With rev-vdW-DF2//r2SCAN+rVV10, we obtain for the reaction [C4H10O3Si]H* + HfCp(NMe2)3 → [C4H10O3Si]Hf(C5H5)(NMe2)2* + HNMe2 (HfCp(NMe2)3 = (cyclopentadienyl)tris(dimethylamido)hafnium) at a full inhibitor layer of butyltrihydroxysilane (bound by Si(nBu)(OH)3 + NH2* → SiC4H11O3* + NH3; 3.4 per nm²) on amorphous Si3N4 with 4.3 NH2 and 4.3 NH per nm² (1.16 nm² cell) (remark: not checked against measurements; its edge-sharing tetrahedra may be unusually reactive; one patch of a glass that a learned potential made; the slab has a lower form) a ΔE$_{rxn}$ (separated reactants → adsorbed products) of 0.01 eV.

Calculations on the reaction MoO2Cl2 → MoO2Cl2* (between the inhibitors) at a full inhibitor layer of butanal (bound by butanal → C4H7O* + ½ H2; 5.9 per nm²) on pristine Mo(110) (lateral cell area: 1.54 nm²) with rev-vdW-DF2//r2SCAN+rVV10 (remark: not checked against measurements; the top may be a constrained point on the way into the layer) yield a transition-state energy referenced to the reactants at infinite separation of 0.76 eV.